Computed values

We ran QSGW with the vertex on CaWN3 (C2/m) and found that its vertex-corrected QSGW band gap is 1.74 eV and its Eg^dir (QSGW + vertex) is 1.74 eV.
We ran r2SCAN on NaAg3O2 (Ibam) and found that its optical dielectric constant calculated with r2SCAN is 6.05.
We ran r2SCAN on the (001) surface of MoGeAs (C2/m) and found that its work function is 5.0 eV.
When LaLu3S6 (P21/m) is calculated with r2SCAN, the calculated density is 6.20 g cm⁻³, the E_hull (compound itself excluded from the hull) is -2 meV atom⁻¹ and the cohesive energy per atom is 5.85 eV/atom.
We ran r2SCAN on Ti2NbO6 (P42/mnm) and found that its transparency bandwidth above the lowest plasmon energy is 0.00 eV, its hyperbolic bandwidth is 0.00 eV, its CIELAB chroma is 12, its CIE 1976 lightness (L*) is 41, its colour coordinate a* is -3 and its b* component in CIE L*a*b* color space is -12.
We ran r²SCAN+rVV10 on SrNi2Sn2 (P4/nmm) and found that its hyperbolic bandwidth is 0.00 eV, its CIELAB chroma is 11, its CIE 1976 lightness (L*) is 76, its colour coordinate a* is 6, its b* component in CIE L*a*b* color space is 9 and its smallest eigenvalue of the plasma frequency tensor is 3.26 eV.
We ran r2SCAN on the (10-10) surface of Ti3Co4Zn (R-3m) and found that its work function is 3.9 eV.
We ran r2SCAN on the (010) surface of MnFe4 (Fmmm) and found that its surface energy is 2.1 J m-2.
When the (100) surface of InSn2I5 (I4/mcm) is calculated with r²SCAN+rVV10, the surface energy is 0.2 J m-2.
When ordered CdSe0.8S0.2 (P3m1) is calculated with r²SCAN+rVV10, the calculated density is 5.45 g cm⁻³, the E_hull (compound itself excluded from the hull) is 5 meV atom⁻¹ and the cohesive energy per atom is 2.79 eV/atom.
When BaPrBi (I4/mmm) is calculated with r²SCAN, with independent particles, the thin-film extinction coefficient (k) at λ = 365 nm is 1.92 and the film n at 365 nm is 2.50.
We ran r²SCAN+rVV10 on Pr3SbTe2 (Immm) and found that its smallest eigenvalue of the plasma frequency tensor is 4.25 eV, its ωp,mid/ωp,max (principal values) is 0.93, its solar absorptance αs (flat surface) is 55 %, its luminous transmittance in daylight (10 nm film) is 60 %, its plasmonic FOM (−Re ε/Im ε) at 633 nm is 0.00 and its reflectance at 633 nm is 18 %.
When Tc2RuAl2B2 (Cmmm) (spin-orbit: if heavy) is calculated with isotropic Eliashberg theory in r²SCAN, the isotropic Migdal–Eliashberg critical temperature is 0.1 K.
We ran r²SCAN+rVV10 on Bi3VO7 (P-1) and found that its formation enthalpy is -1.8 eV/atom.
When La3BiO6 (Ibca) is calculated with HSE06, the magnetic moment per atom is 0.0 Bohr magnetons per atom.
When the (113) surface of Pd9ZnSb2 (P4/mmm) is calculated with r2SCAN, the work function is 4.7 eV.
We ran r²SCAN+rVV10 on the (101) surface of ScPtGe (Pnma) and found that its work function is 3.8 eV.
When the (40-1) surface of TlAs (C2/m) is calculated with r2SCAN, the work function is 3.3 eV.
We ran r2SCAN on CuCd4Se5 (I-4) and found that its volume is 27 A^3/atom.
When Zr2N (P42/mnm) is calculated with r2SCAN, the line resistivity at 8 nm linewidth and 300 K (square cross-section, r2SCAN with any spin-orbit coupling correction) is 22.3 μΩ cm, the τ_Drude(300 K) is 11.3 fs, the phonon contribution to the resistivity at 77 K from Ziman's formula with the r2SCAN functional and any spin-orbit coupling (SOC) correction is 2.68 μΩ cm, the intraband plasma energy at the r2SCAN level is 3.98 eV, the relative increase in electron-phonon resistivity with temperature at 300 K in r²SCAN (spin-orbit correction included, if any) is 0.420 % per K and the maximum-to-minimum directional resistivity ratio from r2SCAN with any spin-orbit coupling correction is 2.81.
When the (01-11) surface of Sc2O2S (P-3m1) is calculated with r2SCAN, the surface energy is 0.8 J m-2.
When CdCN2 (R-3m) is calculated with evGW0, the calculated electronic band gap is 4.3 eV.
We ran HSE06 on CdZn2Te3 (Cc) and found that its calculated Eg^dir is 1.94 eV.
We ran r²SCAN+rVV10 on BiScTe3 (R3m) and found that its volume is 32 A^3/atom.